Crystal, Symmetry, Functional, Result
tetragonal Ba4Bi3CuO12, #139, r2SCAN+U, magnitude of the Cu spin magnetic moment with spin-orbit coupling 0.48 μB; net μ_spin (SOC) 0.40 μB per formula unit
beta-Cu2V2O7, C2/c, r2SCAN, effective hole mass along a direction tilted 7° from the normal to the b–c plane 8.8 mₑ; hole effective mass along b 14 mₑ; hole mass 7° off the c-axis 15 mₑ